{"compound": "TaPd2", "space_group": "Immm", "system": "+2.4% biaxial strain in the (001) plane", "method": "optPBE-vdW", "lowest optical phonon at the zone centre (negative if imaginary) [cm⁻¹]": 100.1}
{"compound": "Na3BiS4", "space_group": "I-42m", "system": "on the lattice of Ag3BiS4", "method": "DFT-PBEsol", "lowest optical phonon at the zone centre (negative if imaginary) [cm⁻¹]": -69.12}